Calculated properties

| Compound | Space group | Case | Theory | Remark | Formation enthalpy [eV] |
|---|---|---|---|---|---|
| PbSnS2 | C2/m | neutral vacant sulfur site (Va_S) (site 4 of 4), 48-atom supercell, elemental reference states | r2SCAN+SOC | doubtful: it includes the strain energy of another functional's geometry | 1.6 |
| CaTlSbCl6 | P312 | neutral interstitial antimony (Sb_i), 27-atom supercell, elemental reference states | DFT-r2SCAN | - | 2.0 |
| Fe3Co2Pt3Ni4 | Pm | neutral vacant nickel site (Va_Ni) (next to 3 Co, 4 Fe, 3 Ni and 2 Pt), 24-atom supercell, elemental reference states | DFT-r2SCAN | doubtful: it includes the strain energy of another functional's geometry | 1.9 |
| Zn7Al | Fm-3m | neutral vacant zinc site (Va_Zn) (next to 12 Zn), 32-site supercell, μ_Al at the Al-rich limit | r2SCAN+D3(BJ) | doubtful | 0.4 |
| TaRu5 | C2/c | neutral vacant tantalum site (Va_Ta), 36-site supercell, μ_Ru at the Ru-rich limit | DFT-HSE06 | doubtful: it includes the strain energy of another functional's geometry | 3.5 |
| AgIn2Te3I | P1 | neutral vacant indium site (Va_In) (next to 4 Te), 28-atom supercell, elemental reference states | DFT (LDA) | doubtful: it includes the strain energy of another functional's geometry | 2.7 |
| Ga4P3As | Pm | neutral vacant phosphorus site (Va_P) (site 2 of 6), 32-atom supercell, elemental reference states | DFT-HSE06 | doubtful: it includes the strain energy of another functional's geometry | 3.5 |
| Sn2GeSi9 | Pmm2 | neutral vacant germanium site (Va_Ge), 48-atom supercell, elemental reference states | DFT-r2SCAN | doubtful: a label or description may not fit the structure that was computed | 1.8 |
| FrMnO6At | P312 | neutral interstitial francium (Fr_i), 27-atom supercell, elemental reference states | DFT-HSE06 | not the ground state; doubtful: it includes the strain energy of another functional's geometry | -1.7 |
| Ta5Mo3 | P4/mmm | neutral Mo vacancy (site 1 of 2), 32-atom cell, Mo-rich | r2SCAN+SOC | doubtful: it includes the strain energy of another functional's geometry | 3.1 |
| V5Au | Cmmm | neutral Au-on-V antisite (site 2 of 3), 24-atom cell, Au-rich | DFT-r2SCAN | - | 0.4 |
| LaPdGa5 | P4/mmm | neutral Ga vacancy (3-fold site), 28-atom cell, from the pure elements | PET-OMAD-S (machine-learned potential) | - | 0.7 |
| Y3PdIn5 | P31m | neutral vacant yttrium site (Va_Y), 27-atom supercell, elemental reference states | DFT-r2SCAN | - | 3.0 |
| ScMnF5 | C2/c | neutral copper interstitial defect (Cu_i), 28-atom supercell, elemental reference states | r2SCAN+rVV10 | - | 2.8 |
| Sr3Mg2Au4Ga2 | P-3m1 | neutral vacant gold site (Va_Au) (4-fold site), 33-atom supercell, elemental reference states | r2SCAN+D3(BJ)+SOC | doubtful: it includes the strain energy of another functional's geometry | 1.7 |
| Ba3SrAu4 | Im-3m | neutral nitrogen interstitial defect (N_i), 32-atom supercell, elemental reference states | DFT-HSE06 | doubtful: it includes the strain energy of another functional's geometry | 0.6 |
| Na2CaSnBr6 | R3 | neutral vacant sodium site (Va_Na) (site 1 of 2), 30-atom supercell, elemental reference states | SCAN+rVV10 | doubtful: it includes the strain energy of another functional's geometry | 3.8 |
| kagome metal KV3Sb5 | - | neutral vacant vanadium site (Va_V), 27-atom supercell, elemental reference states | DFT-HSE06 | doubtful: it includes the strain energy of another functional's geometry | 1.6 |
| TiWMn4 | F-43m | neutral Ti vacancy, 24-atom cell, from the pure elements | DFT-HSE06 | doubtful: it includes the strain energy of another functional's geometry | 3.8 |
| YTi2Rh2 | I4/mmm | neutral Ti vacancy, 25-atom cell, from the pure elements | PET-OMat-S (machine-learned potential) | - | 2.1 |
| AgPd2AuO4 | P2/m | neutral vacant oxygen site (Va_O) (4-fold site), 24-atom supercell, elemental reference states | r2SCAN+rVV10 | - | 2.0 |
| InGa2N2As | P3m1 | neutral arsenic-on-indium antisite (As_In) (site 1 of 2), 48-atom supercell, elemental reference states | DFT-r2SCAN | doubtful | 3.0 |
| Rb2LiCdF6 | Fm-3m | neutral interstitial fluorine (F_i), 40-atom supercell, elemental reference states | mBEEF | doubtful: it includes the strain energy of another functional's geometry | 0.6 |
| vacancy-ordered double perovskite Cs2ZrCl6 | - | neutral vacant zirconium site (Va_Zr), 36-atom supercell, elemental reference states | DFT-r2SCAN | - | 13.1 |